Simulation summary

r2SCAN with semicore states predicts that an In atom (bonded to 5 O at 2.05 to 2.24 Å) in amorphous mixed oxide of indium, gallium and zinc in the atomic proportions 1:3:2 (pristine structure from quench run 8) (remark: such values missed their lab check, which had only other elements; a learned potential made the glass; the sign means little, as η is near 1) has a quadrupole coupling C_Q of ¹¹⁵In of 253 MHz.

RPBE on rescaled r2SCAN geometries predicts that a free-standing 1.3 nm thick (110) film of Al3Sc (Pm-3m) (9 atomic layers, both faces Al-terminated, with 4.2 F atoms/nm² adsorbed in an ordered layer on the top face) (remark: this method missed its lab check on elements' work functions) has a work function (mean of the top and bottom faces) of 3.96 eV.

r2SCAN+rVV10 gives a ferroelectric o-phase (Pca21) Hf0.5Zr0.5O2 (111) layer between two grounded Ru (0001) contacts (6 cation planes thick, ordered alloy, hcp Ru strained to fit the film, abrupt single-domain model, polarization counted from cubic fluorite, with V in place of all the outermost cations and 1/2 O added for each outermost cation at its top interface, polarized toward the top interface) (remark: not checked against measurements; sensitive to spin; the film became distorted at an interface) an out-of-plane electric field in the film (negative if it opposes the polarization) of 4.9 MV/cm.

DD-r2SCAN predicts that Se on Si's site next to interstitial Cl in diamond cubic Si (Fd-3m) (net spin 0 μB at charge +1 and 1 μB at charge 0) (remark: it has rearranged away from the named sites) has a transition level above valence band (+1/0) of 1.02 eV and a transition level below conduction band (+1/0) of 0.13 eV.